Simulation summary

Compound & Symmetry & Case & Method & Remark & Result & experiment \\
\hline
Sc5Ga3 & C2/m & Y_Sc (site 3 of 4), 1 in every 20 substituted & PET-OMat-S (machine-learned potential) & - & substitutional energy 0.04 eV & - \\
SnGe2Se2Te & Cmc21 & (110) surface, 5.7 Å thick & LDA & doubtful: it includes the strain energy of another functional's geometry & surface energy 0.20 J/m^2 & - \\
IrNiO4 & - & (001) film, about 10 Å thick (on the ordered crystal's own axes), with S for the outermost O & HSE & doubtful: the cells may be in different spin or electronic states, so their differences needn't come from the stated change & calculated minimum vertical band gap 0.533 eV & - \\
IrCu2Al3 & P4/mmm & - & TASK & - & average DOS within approximately ±0.4 eV of the Fermi level 0.273 states/eV per atom & - \\
Zr4RhGa & I422 & (100) surface, 9.9 Å thick & HSE & doubtful: it includes the strain energy of another functional's geometry & surface energy 1.92 J/m^2 & - \\
VNiGe & P21/m & (010) surface, 6.1 Å thick & HSEsol+SOC & - & work function φ 4.76 eV & - \\
Ge3Te4 & C2/m & (110) surface, 11.4 Å film & r²SCAN & - & surface energy 0.16 J/m^2 & - \\
rock-salt scandium monoselenide & Fm-3m & - & HSE & - & average DOS within approximately ±0.4 eV of the Fermi level 0.495 states/eV per atom & - \\
chalcopyrite silver thiogallate & I-42d & - & HSE12 & - & calculated largest spacing between adjacent energy levels near the Fermi level 2.640 eV; calculated electronic gap between occupied and empty levels 2.640 eV & band gap 2.64 eV (chalcopyrite) \\
W2ReO9 & Cmmm & Nb_W, 1 in every 4 substituted & r²SCAN & - & average DOS within approximately ±0.4 eV of the Fermi level 0.095 states/eV per atom & - \\
Rb2Li4SbBi & Pmm2 & v_Rb^0 (site 2 of 2), 32-atom cell, μi = μi(pure element) & HSE & doubtful: it includes the strain energy of another functional's geometry & E_f 1.88 eV & - \\
AgSCO3F3 & R-3 & sheet, 2 ML & HSE06+D3(BJ) & - & calculated minimum vertical band gap 5.377 eV & - \\
HfTaW2Si4C8 & Cm & - & r²SCAN & doubtful: it includes the strain energy of another functional's geometry & formation enthalpy 0.02 eV/atom & - \\
ordered PtS0.75Se1.25 & - & sheet & HSE12s & doubtful & electron affinity 4.07 eV & - \\
RbSrCl3 & Pnma & (001) surface, 11.4 Å film & r²SCAN & - & electron affinity 1.72 eV & - \\
InP (indium(III) phosphide) & P42/mnm & (001) surface, 18.7 Å thick & WC & doubtful: it includes the strain energy of another functional's geometry & surface energy 0.69 J/m^2 & InP (F-43m): surface energy 0.86 J/m² (single crystal, (110) face, indentation bend fracture) \\
Cd2HgZn2S5 & Cm & v_Zn^0 (site 1 of 2), 30 atoms per supercell & HISS & doubtful & total spin moment per cell 2 Bohr magnetons & - \\
Co2GaGe & Fm-3m & v_Ge^0, 32 atoms per supercell & BEEF-vdW & doubtful & total spin moment per cell 7.272 Bohr magnetons & - \\
GdAu2Si2 & I4/mmm & (100) surface, 8.5 Å thick & HSE12s & - & work function φ 4.40 eV & - \\
Ta2VO6 & P42/mnm & Ti_Ta, 1 in every 8 substituted & HSE & not the ground state; doubtful: it includes the strain energy of another functional's geometry & substitutional energy -0.43 eV & - \\
Ba2Cu2S3O & Fmmm & - & HSE & - & calculated energy band gap 0.00 eV & - \\
IrCo4Al5 & P4/mmm & (101) surface, 11.2 Å thick & r²SCAN & - & work function φ 4.07 eV & - \\
Mn3ZnC & Pm-3m & Cd_Zn, 1 in every 7 substituted & r²SCAN & - & lattice parameter a 3.985 Å; average nearest-neighbor distance at the 12-coordinate dopant site 2.867 Å; relative change in volume per atom 1.143 % & - \\
TiNbCSn & P-3m1 & v_C^0 (next to 6 Nb), 32-atom cell, μi = μi(pure element) & HSE & doubtful: it includes the strain energy of another functional's geometry & E_f 2.22 eV & - \\